First-principles data

We ran DFT (r2SCAN) on TiCr2CN2 [No. 164] and found that its total magnetic moment per atom is 0.0 μB/atom.
When CdTiRbAs2 [No. 66] is calculated with DFT (r2SCAN), the mass per unit volume is 4.72 g/cm^3, the ΔE vs. competing phases is 58 meV atom⁻¹ and the cohesion energy is 3.14 eV atom⁻¹.
When As16O41 [No. 5] (start: HSE06) is calculated with GW (G0W0@HSE06), the calculated bandgap energy is 4.5 eV.
We ran hybrid DFT (HSE06) on TiRa2O4 [No. 14] and found that its cell volume per atom is 19 Å3/atom.
When Ga2CuPS2 [No. 119] is calculated with r2SCAN+rVV10, the mass per unit volume is 4.35 g/cm^3, the ΔE vs. competing phases is 19 meV atom⁻¹ and the cohesion energy is 3.94 eV atom⁻¹.
We ran an optimally tuned hybrid (PBE-based) on SiO2 [No. 12] and found that its excess of the minimum direct energy gap over Eg as predicted by the optimally tuned hybrid is 0.03 eV, its tuned short-range exact-exchange mixing parameter is 33.8 % and its spread of the Wannier function used for tuning is 0.76 Å².
When PdNi [No. 129] is calculated with DFT (r2SCAN), the mass per unit volume is 10.67 g/cm^3, the ΔE vs. competing phases is 21 meV atom⁻¹, the cohesion energy is 4.37 eV atom⁻¹ and the total density of states (TDOS) at EF is 0.73 per eV per atom.
When the Sn2PbHg3NaK5(031) surface [No. 38] is calculated with r2SCAN+rVV10, the γ_surf is 0.4 J m⁻².
When Mg2Fe2Se5 [Pca21] is calculated with r2SCAN+rVV10, the mass per unit volume is 5.34 g/cm^3, the ΔE vs. competing phases is 99 meV atom⁻¹ and the cohesion energy is 3.76 eV atom⁻¹.
We ran GW (G0W0@r2SCAN) on SnGe7P16 [No. 6] and found that its calculated bandgap energy is 1.8 eV.
We ran DFT (r2SCAN) on Zr3Nd2N3 [No. 85] and found that its ΔEf is -1.4 eV atom⁻¹.
We ran r2SCAN+rVV10 on Bi4Al3Ta3 [No. 156] and found that its cell volume per atom is 23 Å3/atom.
When ScGe2 [Cmcm] is calculated with DFT (r2SCAN), the cell volume per atom is 18 Å3/atom.
When NbTi3As5 [No. 189] is calculated with r2SCAN+rVV10, the cell volume per atom is 17 Å3/atom.
When ZrHfNi2S6 [No. 149] is calculated with r2SCAN+rVV10, the site magnetic moment (max.) is 1.35 μB, the saturation magnetisation μ_0M_s is 0.00 T and the ferromagnetic stabilization energy relative to the lowest competing magnetic order is -102 meV per magnetic atom.
When CrBC [No. 62] (treated as non-magnetic) is calculated with DFT (r2SCAN), the calculated bandgap energy is 0.0 eV.
When Mo2O5 [No. 12] is calculated with r2SCAN+U, the calculated minimum vertical gap between the valence and conduction bands is 1.38 eV.
We ran DFT (r2SCAN) on WRuCu2O6 [No. 2] and found that its ΔEf is -1.4 eV atom⁻¹.
We ran r2SCAN+rVV10 on Sn2NiTe3 [No. 123] (remark: the magnetic order is undecided) and found that its site magnetic moment (max.) is 0.52 μB, its saturation magnetisation μ_0M_s is 0.00 T, its modulus of the electron spin polarization P(EF) is 0.00 % and its ferromagnetic stabilization energy relative to the lowest competing magnetic order is -3 meV per magnetic atom.
We ran GW (G0W0@HSE06) on VRb3S4 [No. 217] and found that its calculated bandgap energy is 3.5 eV.
When Ba2SiAs4 [No. 122] is calculated with r2SCAN+rVV10, the shear modulus μ is 27 GPa and the Young's modulus E is 67 GPa.
When Mo2ScN3 [No. 12] is calculated with DFT (r2SCAN), the total magnetic moment per atom is 0.0 μB/atom.
We ran DFT (r2SCAN) on RuIn2LiO6 [No. 146] and found that its bulk modulus B0 is 142 GPa.
When Zr2CuGe2 [C2/m] is calculated with hybrid DFT (HSE06), the calculated bandgap energy is 0.0 eV.